DFT results

hybrid DFT (HSE06) gives AuAlOSe in P4/nmm (remark: doubtful: it includes the strain energy of another functional's geometry) a ΔEf of -0.90 eV atom⁻¹.

GAM predicts that SnZn5Ca5Li in #44 (remark: doubtful: it includes the strain energy of another functional's geometry) has a ΔEf of -0.07 eV atom⁻¹.

LAK predicts that Al4Cu2Rh in #65 (remark: doubtful: it includes the strain energy of another functional's geometry) has a ΔEf of -0.48 eV atom⁻¹.

PET-MAD-S 1.6 (machine-learned potential) predicts that AgBiTe2 in R3m has a ΔEf of -0.04 eV atom⁻¹.

PET-MAD-S 1.6 (machine-learned potential) predicts that Ga6AsSb5 in #21 has a ΔEf of -0.26 eV atom⁻¹.

LAK gives InSbS3 in Cmc21 (remark: doubtful: it includes the strain energy of another functional's geometry) a ΔEf of -0.50 eV atom⁻¹.

PBE+U gives Li2Gd2Fe5Cu3 in Pmmm a ΔEf of 0.08 eV atom⁻¹.

DFT (PBEsol) predicts that In2CaSr2As4 in #12 has a ΔEf of -0.80 eV atom⁻¹.

r2SCAN+D3(BJ) predicts that TiZrHfSe6 in #8 has a ΔEf of -1.47 eV atom⁻¹.

r2SCAN-L gives ordered Bi2S0.5Te2.5 in #8 (remark: doubtful: it includes the strain energy of another functional's geometry) a ΔEf of -0.28 eV atom⁻¹.

hybrid DFT (HSE06) gives SnInP in #107 (remark: doubtful: it includes the strain energy of another functional's geometry) a ΔEf of 0.21 eV atom⁻¹.

PET-OMat-S (machine-learned potential) gives Hg2InAlCl4 in Cm (remark: doubtful: it relaxed to a cell whose proportions differ from the given one's by over 8%) a ΔEf of -1.15 eV atom⁻¹.